Simulation summary

* Ta3Nb2TiC6 in P-1, Si substituting for C (next to 2 Nb, 3 Ta and 1 Ti), 1 in 12: PET-OMat-S (machine-learned potential) substitution energy E$_{sub}$ 2.9 eV
* Ta5V5Ge6 in Amm2, Ga substituting for Ge (site 2 of 4), 1 in 12: HSE (remark: doubtful: it includes the strain energy of another functional's geometry) substitution energy E$_{sub}$ 0.2 eV
* ordered Sn$_{0.2}$Ge$_{0.8}$ in I4$_1$/a, In$_{Sn}$, site fraction 1/6: r²SCAN substitution energy E$_{sub}$ 0.3 eV
* wurtz-stannite Ag$_2$CdS$_4$Si, Bi$_{S}$ (site 1 of 3), site fraction 1/16: GGA-PBEsol substitution energy E$_{sub}$ 2.5 eV